Calculated properties

Zn₂HgCdMg₂Te₆ [P2, no. 3], (001) biaxial strain, ε∥ = +2.4%, ε⊥ = 0; DFT (PBEsol); energy relative to the unstrained structure 10.95 meV per atom; direction-averaged in-plane stress σip (positive for tension) 2.442 GPa
NbCoSi [F-43m], +1.5% uniaxial strain along [111]; DFT (PBEsol); energy relative to the unstrained structure 2.666 meV per atom; longitudinal stress in uniaxial tension (+) or compression (−) 4.185 GPa
SnAuCu [I4/mmm, no. 139], (001) biaxial strain, ε∥ = +1.5%, ε⊥ = 0; PET-OMAD-S (machine-learned potential); energy relative to the unstrained structure 4.964 meV per atom; direction-averaged in-plane stress σip (positive for tension) 2.821 GPa
Ga₃AgAs₂Se₂ [P4̄m2, no. 115], (110) in-plane biaxial strain of +1.2%; DFT (r2SCAN); energy relative to the unstrained structure 1.859 meV per atom; direction-averaged in-plane stress σip (positive for tension) 1.020 GPa
SnGeSi [P3m1], +2% biaxial strain in the (0001) plane, other dimensions held; SevenNet-l3i5 (machine-learned potential); energy relative to the unstrained structure 8.208 meV per atom; direction-averaged in-plane stress σip (positive for tension) 2.411 GPa
ordered Hf₀.₅Zr₀.₅S₂ [C2/m, no. 12], uniaxially strained by -4.5% along [010], zero transverse strain; PET-MAD-S 1.6+D3(BJ) (machine-learned potential); energy relative to the unstrained structure 21.59 meV per atom; longitudinal stress in uniaxial tension (+) or compression (−) -6.881 GPa
TlLiCs₂Cl₆ [Fm3̄m, no. 225], (001) in-plane biaxial strain of +1.5%; DFT (PBEsol); energy relative to the unstrained structure 1.354 meV per atom; direction-averaged in-plane stress σip (positive for tension) 0.500 GPa
AlP [P42/mnm], -1.5% biaxial strain in the (100) plane; r²SCAN+D3(BJ)-ATM; energy relative to the unstrained structure 3.209 meV per atom; direction-averaged in-plane stress σip (positive for tension) -1.563 GPa
ZnAg₂SiS₄ [Pc, no. 7], -3% [001] uniaxial strain; r²SCAN+D3(BJ); energy relative to the unstrained structure 2.881 meV per atom; longitudinal stress in uniaxial tension (+) or compression (−) -1.437 GPa
MoSrF₆ [P312, no. 149], (112̄0) in-plane biaxial strain of -0.8%; PET-OMat-S (machine-learned potential); energy relative to the unstrained structure 0.201 meV per atom; direction-averaged in-plane stress σip (positive for tension) -0.231 GPa
SrZnCdF6 [P312], +2% biaxial strain in the (0001) plane, other dimensions held; DFT (LDA); energy relative to the unstrained structure 5.821 meV per atom; direction-averaged in-plane stress σip (positive for tension) 3.598 GPa
LaH2I [R-3m], +4.5% shear strain between [11-20] and [1-100]; vdW-DF-C09; energy relative to the unstrained structure 4.847 meV per atom; shearing stress 1.711 GPa
Ge₃Si₁₁ [R3m, no. 160], +2.4% [11̄00] uniaxial strain; Tersoff (force field); energy relative to the unstrained structure 5.193 meV per atom; longitudinal stress in uniaxial tension (+) or compression (−) 3.388 GPa
Mo₆B₃C [Amm2, no. 38], (001) in-plane biaxial strain of -1%; SevenNet-0 (machine-learned potential); energy relative to the unstrained structure 2.663 meV per atom; direction-averaged in-plane stress σip (positive for tension) -3.756 GPa
wolframite InTaO4 [P2/c], -1% biaxial strain in the (001) plane; vdW-DF3-opt1; energy relative to the unstrained structure 2.507 meV per atom; direction-averaged in-plane stress σip (positive for tension) -2.965 GPa
SnSi₂ [I4₁/amd, no. 141], (001) biaxial strain, ε∥ = -2.25%, ε⊥ = 0; DFT (PBEsol); energy relative to the unstrained structure 13.22 meV per atom; direction-averaged in-plane stress σip (positive for tension) -4.042 GPa